Calculated properties

LC-ωPBE-D3(BJ)/SMD//B3LYP-D4 with no outer waters gives Ti(OH)₄(H₂O)₂ + C₆H₁₅NO₃ = Ti(C₆H₁₃NO₃)(OH)₂ + 4 H₂O (aqueous) (ligand, in any protonation state: triethanolamine) (remark: not checked against measurements, and ωB97M-V/SMD's mean absolute error on binding constants is 9.3 log units) a decimal logarithm of the equilibrium constant K at 25 °C of 16.7.

ωB97M-V/SMD//B3LYP-D4 with no outer waters gives the formation of [TeO(C₂HO₄)₂(OH)₃]⁻ from [TeO(C₂O₄)(OH)₃]⁻ and C₂H₂O₄ in water (ligand, in any protonation state: oxalate) (remark: not checked against measurements, and ωB97M-V/SMD's mean absolute error on binding constants is 9.3 log units) a decimal logarithm of the equilibrium constant K at 25 °C of -8.5 and a ΔrG⦵(25 °C) of 48.8 kJ mol⁻¹.

ωB97M-V/C-PCM//B3LYP-D4 with no outer waters predicts that the reaction [WO₂(C₃H₂O₄)(OH)(H₂O)]⁻ + C₃H₄O₄ ⇌ [WO₂(C₃H₃O₄)₂(OH)]⁻ + H₂O in aqueous solution (ligand, in any protonation state: malonate) (remark: not checked against measurements, and ωB97M-V/SMD's mean absolute error on binding constants is 9.3 log units) has a decimal logarithm of the equilibrium constant K at 25 °C of -0.6.

ωB97M-V/C-PCM//B3LYP-D4 with no outer waters predicts that the formation of [MoO₂(C₇H₄O₃)(OH)(H₂O)]⁻ from [MoO₃(OH)]⁻ and C₇H₆O₃ in water (ligand, in any protonation state: salicylate) (remark: not checked against measurements, and ωB97M-V/SMD's mean absolute error on binding constants is 9.3 log units) has a decimal logarithm of the equilibrium constant K at 25 °C of -0.3.

ωB97M-V/SMD//B3LYP-D4 with no outer waters gives ligand exchange between [WO₂(C₂O₄)(OH)₂]²⁻ and C₂H₂O₄ in water (yielding [WO₂(C₂HO₄)(C₂O₄)(OH)]²⁻ + H₂O) (ligand, in any protonation state: oxalate) (remark: not checked against measurements, and ωB97M-V/SMD's mean absolute error on binding constants is 9.3 log units) a decimal logarithm of the equilibrium constant K at 25 °C of 5.8 and a ΔrG⦵(25 °C) of -33.1 kJ mol⁻¹.

ωB97M-V/SMD//B3LYP-D4 with 12 explicit outer waters predicts that the substitution step from [TeF₂(OH)₂(H₂O)] + HF to [TeF₃(OH)(H₂O)] + H₂O in water (remark: not checked against measurements, and ωB97M-V/SMD's mean absolute error on binding constants is 2.5 log units) has a decimal logarithm of the equilibrium constant K at 25 °C of -0.4 and a ΔrG⦵(25 °C) of 2.4 kJ mol⁻¹.

r²SCAN-D4/SMD//B3LYP-D4 with 12 explicit outer waters gives Ti(C₅H₇O₂)(OH)₃(H₂O) + C₅H₈O₂ = TiO(C₅H₇O₂)₂(H₂O) + 2 H₂O (aqueous) (ligand, in any protonation state: acetylacetonate) (remark: not checked against measurements, and ωB97M-V/SMD's mean absolute error on binding constants is 2.5 log units) a decimal logarithm of the equilibrium constant K at 25 °C of 5.0.

ωB97M-V/SMD//B3LYP-D4 with 12 explicit outer waters plus a DLPNO-CCSD(T) correction found without them predicts that the aqueous equilibrium [TaO(OH)3(H2O)2] + C6H15NO3 ⇌ [Ta(C6H12NO3)(OH)2] + 4 H2O (ligand, in any protonation state: triethanolamine) (remark: not checked against measurements, and ωB97M-V/SMD's mean absolute error on binding constants is 2.5 log units) has a decimal logarithm of the equilibrium constant K at 25 °C of 7.7.

ωB97M-V/SMD//B3LYP-D4 with 12 explicit outer waters predicts that the aqueous equilibrium [WO3(H2SiO4)(H2O)]²⁻ + H4SiO4 ⇌ [WO2(H2SiO4)(H3SiO4)(OH)(H2O)]²⁻ (ligand, in any protonation state: silicate) (remark: not checked against measurements, and ωB97M-V/SMD's mean absolute error on binding constants is 2.5 log units) has a decimal logarithm of the equilibrium constant K at 25 °C of 3.9 and a ΔrG⦵(25 °C) of -22.4 kJ mol⁻¹.

r²SCAN-D4/SMD//B3LYP-D4 with no outer waters gives WO(OH)₃(H₂O)₂ + C₃H₄O₄ = WO(C₃H₂O₄)(OH)(H₂O)₂ + 2 H₂O (aqueous) (ligand, in any protonation state: malonate) (remark: not checked against measurements, and ωB97M-V/SMD's mean absolute error on binding constants is 9.3 log units) a decimal logarithm of the equilibrium constant K at 25 °C of 6.1.

r²SCAN-D4/SMD//B3LYP-D4 with no outer waters gives aqueous complex formation ([Zr(OH)₂(H₂O)₆]^2+ + C₄H₆O₅ = [Zr(C₄H₄O₅)(H₂O)₅]^2+ + 3 H₂O) (ligand, in any protonation state: L-malate) (remark: not checked against measurements, and ωB97M-V/SMD's mean absolute error on binding constants is 9.3 log units) a decimal logarithm of the equilibrium constant K at 25 °C of 7.4.

ωB97M-V/C-PCM//B3LYP-D4 with no outer waters predicts that the aqueous equilibrium [TaO(OH)4(H2O)]⁻ + C6H5NO2 ⇌ [TaO(C6H4NO2)(OH)3]⁻ + 2 H2O (ligand, in any protonation state: picolinate) (remark: not checked against measurements, and ωB97M-V/SMD's mean absolute error on binding constants is 9.3 log units) has a decimal logarithm of the equilibrium constant K at 25 °C of 11.8.

ωB97M-V/C-PCM//B3LYP-D4 with no outer waters predicts that the aqueous equilibrium [TaO(OH)₄(H₂O)]⁻ + C₂H₄O₃ ⇌ [Ta(C₂H₂O₃)(OH)₄]⁻ + 2 H₂O (ligand, in any protonation state: glycolate) (remark: not checked against measurements, and ωB97M-V/SMD's mean absolute error on binding constants is 9.3 log units) has a decimal logarithm of the equilibrium constant K at 25 °C of 13.5.

r²SCAN-D4/SMD//B3LYP-D4 with 12 explicit outer waters gives the substitution step from [Mo(OH)₄(H₂O)₂] + H₃PO₄ to [MoO(HPO₄)(H₂O)₄] + H₂O in water (ligand, in any protonation state: phosphate) (remark: not checked against measurements, and ωB97M-V/SMD's mean absolute error on binding constants is 2.5 log units) a decimal logarithm of the equilibrium constant K at 25 °C of -4.0.

ωB97M-V/C-PCM//B3LYP-D4 with no outer waters gives the aqueous equilibrium [TiO(H2O)5]²⁺ + C2H8O7P2 ⇌ [Ti(C2H8O7P2)(OH)2(H2O)2]²⁺ + 2 H2O (ligand, in any protonation state: 1-hydroxyethane-1,1-diphosphonate) (remark: not checked against measurements, and ωB97M-V/SMD's mean absolute error on binding constants is 9.3 log units) a decimal logarithm of the equilibrium constant K at 25 °C of 5.3.

ωB97M-V/C-PCM//B3LYP-D4 with no outer waters gives Hf(OH)₄(H₂O)₂ + C₄H₆O₅ = Hf(C₄H₃O₅)(OH)(H₂O)₃ + 2 H₂O (aqueous) (ligand, in any protonation state: L-malate) (remark: not checked against measurements, and ωB97M-V/SMD's mean absolute error on binding constants is 9.3 log units) a decimal logarithm of the equilibrium constant K at 25 °C of 7.1.

ωB97M-V/C-PCM//B3LYP-D4 with no outer waters predicts that the aqueous equilibrium [NbO(C2H4NO2)(OH)2(H2O)] + C2H5NO2 ⇌ [NbO(C2H4NO2)(C2H5NO2)(OH)2] + H2O (ligand, in any protonation state: glycinate) (remark: not checked against measurements, and ωB97M-V/SMD's mean absolute error on binding constants is 9.3 log units) has a decimal logarithm of the equilibrium constant K at 25 °C of 2.7.

ωB97M-V/SMD//B3LYP-D4 with 12 explicit outer waters gives ligand exchange between [WO₄]²⁻ and C₄H₆O₅ in water (yielding [WO₂(C₄H₃O₅)(OH)]²⁻ + H₂O) (ligand, in any protonation state: L-malate) (remark: not checked against measurements, and ωB97M-V/SMD's mean absolute error on binding constants is 2.5 log units) a decimal logarithm of the equilibrium constant K at 25 °C of 7.5 and a ΔrG⦵(25 °C) of -42.9 kJ mol⁻¹.

r²SCAN-D4/SMD//B3LYP-D4 with 12 explicit outer waters gives the substitution step from [MoO₂(C₂HO₄)₂(H₂O)] + C₂H₂O₄ to [MoO₂(C₂HO₄)₂(C₂H₂O₄)] + H₂O in water (ligand, in any protonation state: oxalate) (remark: not checked against measurements, and ωB97M-V/SMD's mean absolute error on binding constants is 2.5 log units) a decimal logarithm of the equilibrium constant K at 25 °C of -7.2.

PBE0-D3(BJ)/SMD//B3LYP-D4 with no outer waters predicts that the substitution step from [Hf(C₅H₇O₂)(OH)₃(H₂O)] + C₅H₈O₂ to [Hf(C₅H₇O₂)₂(OH)₂(H₂O)] + H₂O in water (ligand, in any protonation state: acetylacetonate) (remark: not checked against measurements, and ωB97M-V/SMD's mean absolute error on binding constants is 9.3 log units) has a decimal logarithm of the equilibrium constant K at 25 °C of 3.4.

ωB97M-V/SMD//B3LYP-D4 with 12 explicit outer waters predicts that the substitution step from [Hf(OH)₄(H₂O)₂] + C₈H₆O₄ to [Hf(C₈H₄O₄)(OH)₂(H₂O)₃] + H₂O in water (ligand, in any protonation state: phthalate) (remark: not checked against measurements, and ωB97M-V/SMD's mean absolute error on binding constants is 2.5 log units) has a decimal logarithm of the equilibrium constant K at 25 °C of 6.3 and a ΔrG⦵(25 °C) of -36.0 kJ mol⁻¹.

r²SCAN-D4/SMD//B3LYP-D4 with no outer waters predicts that the aqueous equilibrium [Hf(OH)2(H2O)6]²⁺ + C10H16N2O8 ⇌ [Hf(C10H14N2O8)(H2O)2]²⁺ + 6 H2O (ligand, in any protonation state: ethylenediaminetetraacetate) (remark: not checked against measurements, and ωB97M-V/SMD's mean absolute error on binding constants is 9.3 log units) has a decimal logarithm of the equilibrium constant K at 25 °C of 17.5.

r²SCAN-D4/SMD//B3LYP-D4 with 12 explicit outer waters predicts that the aqueous equilibrium [Te(HO2)(OH)3(H2O)] + H2O2 ⇌ [Te(HO2)2(OH)2(H2O)] + H2O (ligand, in any protonation state: peroxide) (remark: not checked against measurements, and ωB97M-V/SMD's mean absolute error on binding constants is 2.5 log units) has a decimal logarithm of the equilibrium constant K at 25 °C of 1.7.

ωB97M-V/SMD//B3LYP-D4 with 12 explicit outer waters predicts that the reaction [VO₂(OH)₂]⁻ + C₆H₈O₇ ⇌ [VO(C₆H₅O₇)(OH)(H₂O)]⁻ + H₂O in aqueous solution (ligand, in any protonation state: citrate) (remark: not checked against measurements, and ωB97M-V/SMD's mean absolute error on binding constants is 2.5 log units) has a decimal logarithm of the equilibrium constant K at 25 °C of 1.4 and a ΔrG⦵(25 °C) of -8.2 kJ mol⁻¹.

r²SCAN-D4/SMD//B3LYP-D4 with 12 explicit outer waters gives the substitution step from [Sb(C₂H₃O₂)(OH)₂(H₂O)] + C₂H₄O₂ to [Sb(C₂H₃O₂)₂(OH)(H₂O)] + H₂O in water (ligand, in any protonation state: acetate) (remark: not checked against measurements, and ωB97M-V/SMD's mean absolute error on binding constants is 2.5 log units) a decimal logarithm of the equilibrium constant K at 25 °C of -0.6.

ωB97M-V/SMD//B3LYP-D4 with 12 explicit outer waters plus a DLPNO-CCSD(T) correction found without them gives Pt(OH)₄(H₂O)₂ + C₂H₈N₂ = Pt(C₂H₈N₂)(OH)₄ + 2 H₂O (aqueous) (ligand, in any protonation state: ethylenediamine) (remark: not checked against measurements, and ωB97M-V/SMD's mean absolute error on binding constants is 2.5 log units; a structure keeps a stray imaginary mode) a decimal logarithm of the equilibrium constant K at 25 °C of 29.5.

ωB97M-V/C-PCM//B3LYP-D4 with no outer waters gives [WO₄]²⁻(aq) + C₆H₆O(aq) ⇌ [WO₃(C₆H₅O)(OH)]²⁻(aq) (ligand, in any protonation state: phenolate) (remark: not checked against measurements, and ωB97M-V/SMD's mean absolute error on binding constants is 9.3 log units) a decimal logarithm of the equilibrium constant K at 25 °C of -3.9.

LC-ωPBE-D3(BJ)/SMD//B3LYP-D4 with no outer waters predicts that [TiO(H₂O)₅]^2+ + C₆H₆O <=> [Ti(C₆H₅O)(OH)(H₂O)₄]^2+ + H₂O (aqueous) (ligand, in any protonation state: phenolate) (remark: not checked against measurements, and ωB97M-V/SMD's mean absolute error on binding constants is 9.3 log units) has a decimal logarithm of the equilibrium constant K at 25 °C of -3.8.

ωB97M-V/SMD//B3LYP-D4 with no outer waters predicts that the aqueous equilibrium [WO3(C2H4NO2)(OH)]²⁻ + C2H5NO2 ⇌ [WO3(C2H4NO2)2]²⁻ + H2O (ligand, in any protonation state: glycinate) (remark: not checked against measurements, and ωB97M-V/SMD's mean absolute error on binding constants is 9.3 log units) has a decimal logarithm of the equilibrium constant K at 25 °C of 3.2 and a ΔrG⦵(25 °C) of -18.3 kJ mol⁻¹.

r²SCAN-D4/SMD//B3LYP-D4 with no outer waters predicts that the formation of [WO₂(C₆H₄NO₂)(OH)₂]⁻ from [WO₃(OH)]⁻ and C₆H₅NO₂ in water (ligand, in any protonation state: picolinate) (remark: not checked against measurements, and ωB97M-V/SMD's mean absolute error on binding constants is 9.3 log units) has a decimal logarithm of the equilibrium constant K at 25 °C of 4.0.

ωB97M-V/SMD//B3LYP-D4 with 12 explicit outer waters gives the substitution step from [MoO(OH)₃(H₂O)] + C₂H₅NO₂ to [MoO(C₂H₄NO₂)(OH)₂(H₂O)] + H₂O in water (ligand, in any protonation state: glycinate) (remark: not checked against measurements, and ωB97M-V/SMD's mean absolute error on binding constants is 2.5 log units) a decimal logarithm of the equilibrium constant K at 25 °C of 1.7 and a ΔrG⦵(25 °C) of -9.7 kJ mol⁻¹.

LC-ωPBE-D3(BJ)/SMD//B3LYP-D4 with no outer waters gives the substitution step from [Pt(OH)₄(H₂O)₂] + NH₃ to [Pt(NH₃)(OH)₄(H₂O)] + H₂O in water (remark: not checked against measurements, and ωB97M-V/SMD's mean absolute error on binding constants is 9.3 log units) a decimal logarithm of the equilibrium constant K at 25 °C of 14.2.